- ZnInGaTe4 (I-4): MACE-MPA-0 (machine-learned potential) ΔE_f -0.42 eV atom⁻¹
- ScInGa2N4 (C2/m): PBEsol ΔE_f -0.53 eV atom⁻¹